Simulation summary

clean monoclinic HfO2(-111) slab, surface Hf atom (bonded to 6 O, and to Cl of the adsorbate; 1.4 Å below the adsorbate-free surface's top heavy atom; one of 4 alike) beside intact adsorbed ZrCl4, adsorbed at an areal density of 0.76/nm²; HSE06 ΔSCF on r2SCAN+rVV10 geometries (remark: its lab check passed, but had no case like this; partly dissociated, with a bond stretched by over 18%; less sure for a transition metal in a compound); Hf 4f7/2 chemical shift referenced to the substrate's own Hf 4f7/2 line: 0.05 eV